Formula	Space group	System	Theory	Remark	Result
MgO	-	N_O center, electrically neutral, paramagnetic with 1 unpaired e⁻	r2SCAN	-	N off-site displacement Δr 0.00 angstrom
clean (0001) facet of Ru	-	tricarbonyl(trimethylenemethane)ruthenium adsorbed on a full inhibitor layer of 1,2,4-triazole (bound by triazole → C2H3N3*; 3.8 per nm²), simulation cell cross-section 1.57 nm²	r2SCAN+rVV10	the adsorbed precursor has a lower state, perhaps behind a barrier	d(H_mol···N_inh), shortest 2.31 angstrom; precursor Ru height above the top non-hydrogen atom of the undisturbed layer 3.3 angstrom; Bader charge of the adsorbate -0.04 e
loss of NH2 from ZrCl2(NH2) to give ZrCl2 in the gas phase	-	-	ωB97M-V//ωB97X-D3(BJ)	not checked against measurements	bond cleavage energy at 0 K 4.56 eV
gas-phase dissociation Zn(CH2tBu)Cl → Zn(CH2tBu) + Cl	-	-	B2GP-PLYP-D3(BJ)//ωB97X-D3(BJ)	not checked against measurements	bond cleavage energy at 0 K 4.61 eV
gas-phase dissociative ionization e⁻ + SbH2(OiPr) → SbH(OiPr) + H⁺ + 2 e⁻	-	-	B2GP-PLYP-D3(BJ)//ωB97X-D3(BJ)	not checked against measurements	Eth (thermochemical, 0 K) 16.20 eV
gaseous VCl3(NHMe)⁻	-	triplet, anion of: trichloro(methylamido)vanadium	ωB97X-D3(BJ)	-	shortest center-to-ligand V-Cl distance 2.276 angstrom; longest V(center)–Cl(ligand) distance 2.290 angstrom; distance between the vanadium and nitrogen atoms 1.854 angstrom; Cl-V-Cl bond angle (min.) 110 degrees; widest Cl–V–Cl angle 112 degrees; θ_min(Cl–V–N) 101 degrees
interstitial H near the a-Al2O3/a-InGaZnO4 interface	-	0.1 Å from interface 2 in a-Al2O3, bonded to 1 O for q = +1 and to 1 Ga for q = -1	HSE06	one site in one model; one charge is only metastable; its depth differs with its charge; this method missed its lab check	Et − Ev (+1/-1), a-InGaZnO4 4.01 eV; separation between the amorphous InGaZnO4 conduction-band edge and the +1/-1 trap level, EC − Et -1.39 eV; Et − Ev (+1/-1), a-Al2O3 3.88 eV; separation between the amorphous Al2O3 conduction-band edge and the +1/-1 trap level, EC − Et 1.56 eV
amorphous MoO3, OH coverage 4.1 nm⁻² (native MoOx model)	-	reaction RuO4 → RuO4 (which only trades O with the surface, and is left with no bond to it), 1.46 nm² surface unit cell, gas-phase pressure of 10 Pa	transition-state theory on r2SCAN+rVV10	this method missed its lab check on sticking probabilities; a product has no bond to the surface, and might desorb; an upper limit; from a constrained structure, not a true saddle; one patch of a glass that a learned potential made; with estimated vibrations	decadic logarithm of the reverse reaction rate constant, k in s⁻¹, at 250 °C 2.1
gas-phase addition pathway from MoO2Cl2 + CH3OH to MoO(CH3O)(OH)Cl2	-	-	PW6B95-D3(BJ)//ωB97X-D3(BJ)	not checked against measurements	ΔH‡ (298 K, singlet path, vs. separated reactants) 62.3 kJ/mol
α-cristobalite SiO2(101) (4.9 single silanols/nm²)	-	ordered monolayer of the aminosilane C14H16F17NSi (O-H* + R-SiMe2(NMe2) → O-SiMe2R* + HNMe2, R = 1H,1H,2H,2H-perfluorodecyl), coverage 2.45 molecules nm⁻², 2 per surface cell	rev-vdW-DF2	this kind of calculation missed its lab check; such changes were mostly too negative	work function shift relative to the uncoated surface, from the vacuum potential step in the absence of band bending -0.08 eV
the gas-phase reaction As(OiPr)3 → As(OiPr)2 + OiPr	-	-	CCSD(T)//PBE0-D3(BJ)	not checked against measurements	BDE_298 338.7 kJ/mol
AlNi	Pm-3m	step along [010] on the Al-terminated (100) surface, unreconstructed, one layer high, from the vicinal (301) surface with terraces 8.6 Å wide, second lowest-energy edge termination in PBEsol at midway chemical potentials, whose least coordinated atom is Al with 6 neighbours, with 0.5 more Al atoms per period than the crystal and its terraces would have, mean over the Ni atoms with 13 neighbours within 2.98 Å	PBEsol	-	outward displacement from the bulk position normal to the vicinal surface 0.09 angstrom; average relative bond-length change Δd/d_bulk 1.1 %; occupied d-band center relative to the Fermi level -2.27 eV
aqueous C2H10N2²⁺	-	singlet, protonated at amine N ×2; ligand, in any protonation state: ethylenediamine	B3LYP-D4/C-PCM with no outer waters	-	maximum harmonic vibrational wavenumber 3485 cm⁻¹
transition state of the gas-phase protolysis Ir(C2H4)2Cp + N2H4 → Ir(NH2NH)(C2H4)2 + CpH	-	S = 0 pathway	ωB97X-D3(BJ)	-	H-C distance (forming bond) 1.22 angstrom; Mayer's bond order for the nascent hydrogen-carbon bond 0.69
gas-phase reaction SiCl3(CH2CH2CH3) + Si(OOH)(OSiH3)3 → Si(OSiH3)3(OOSiCl2(CH2CH2CH3)) + HCl	-	second reactant: a molecular model of a hydroperoxide; surface modeled: silica	r2SCAN-D4//ωB97X-D3(BJ)	not checked against measurements	ΔH‡ (298 K, singlet path, vs. separated reactants) 73.1 kJ/mol
Ti(HBr)NBr3 adsorbed on N/Ti-terminated TiN(100)	-	-	rev-vdW-DF2	-	total net Bader charge summed over the adsorbate atoms -1.24 e; work function shift on adsorption at 1 adsorbate per 1.07 nm² 1.17 eV; upper end of the adsorbate's harmonic vibrational spectrum 2426 cm⁻¹
Mo	Im-3m	in biaxial tension in (100), equal strains in the plane, free along its normal	r2SCAN	-	interatomic distance of the Mo-Mo neighbours stretched most by the load at 8.5% biaxial strain 3.420 angstrom; interatomic distance of the Mo-Mo neighbours stretched most by the load at 9% biaxial strain 3.435 angstrom; interatomic distance of the Mo-Mo neighbours stretched most by the load at 9.5% biaxial strain 3.451 angstrom; interatomic distance of the Mo-Mo neighbours stretched most by the load at 10% biaxial strain 3.467 angstrom
ordered Hf0.5Zr0.5O2	P-1	C_Zr center, chemically ordered alloy	HSE06	a charge may not be stable; the carriers may be the host's own; the host's gap may be too narrow	(+4/+3) thermodynamic transition level above the valence band edge 0.27 eV; (+4/+3) thermodynamic transition level below the conduction band edge 5.18 eV
clean (110) facet of W	-	1,2,4-triazole adsorbed, 1.13 nm² surface unit cell, gas-phase pressure of 10 Pa	transition-state theory on optB88-vdW//r2SCAN+rVV10	not checked against measurements	log10 θ_mol,eq (fractional, non-reactive) at 250 °C 0.0
Si0.5Ge0.5(100) slab with one Si-bound OH and one Ge-bound H per dimer, alternating between the two sides of the row	-	surface Ge atom (bonded to 2 Si and Ge, and to O of the adsorbate; 3.0 Å below the adsorbate-free surface's top heavy atom) beside reacted MoO2Cl2 (split into Cl2MoO (on Ge and H) and O (on Ge and Si)), coverage = 0.82/nm2	r2SCAN on r2SCAN+rVV10 geometries	one random arrangement of the alloy; other products may be lower	ground-state q_Bader(Ge) 0.20 e; Q_Bader of Ge (final state, incl. core-hole charge) -0.15 e
Rh2Si	Pnma	Si_Rh center, 4-fold Wyckoff position with site symmetry .m., lowest-energy such configuration found	r2SCAN	-	point-defect relaxation volume from a 96-site supercell calculation 1.7 Å3; Bader charge of the Si antisite atom 0.64 e
N vacancy near the interface of Si3N4 on polar GaN surfaces	-	0.8 Å into the GaN from interface 2, the N face, (000-1), of GaN against Si3N4, total charge +1, reaction: the N vacancy + H2 → 2 H on its cations	r2SCAN + harmonic transition-state theory	one path at one site in one model; the H2 is bound to the site; only H's modes are counted, with one too many at the saddle; no tunnelling; not checked against measurements	ratio of reverse rate constants for H and D, kr(H)/kr(D), at 125 °C 1.3; ratio of reverse rate constants for H and D, kr(H)/kr(D), at 400 °C 1.1
F_i in amorphous In2O3	-	charge state -1, fluoride ion, F–In bond lengths 2.22 and 2.24 Å	r2SCAN	a learned potential made the glass	highest defect-mode frequency in the harmonic, fixed-host approximation 353 cm⁻¹; Bader charge on that F atom -0.82 e
amorphous In-Zn oxide (In:Zn = 1:3)	-	O atom (bonded to 1 In and 3 Zn; 2.51 Å from the defect) at an O vacancy holding two H (charge 0; as two H on metals; the missing O was bonded to 3 In and 1 Zn; nearest metals In at 2.1 Å, Zn at 2.1 Å, In at 2.2 Å, In at 2.6 Å and Zn at 2.9 Å)	LAK on r2SCAN geometries	such values missed their lab check; a learned potential made the glass	electric quadrupole coupling constant C_Q of the O-17 nucleus 3.75 MHz